Rb3NaMn2Cl8 (P-3m1) by r2SCAN+U+rVV10 → electron mass m* in the basal (ab) plane 0.60 m_e, me*[001] 0.57 m_e
orthorhombic Al1 Pd5 Pt6 (Immm) by DFT (r2SCAN) → ⟨V_Bader⟩(Pd) 14.2 Å³, ⟨V_Bader⟩(Pt) 17.1 Å³, ⟨V_Bader⟩(Al) 5.2 Å³
Pm6CoBr10 (P-1) by r2SCAN+rVV10 (remark: 4f levels left out) → computed min. direct gap 0.43 eV
trigonal Ba6 O1 Rh1 (P-31m) by r2SCAN+rVV10 → atomic volume 46.2 Å3/atom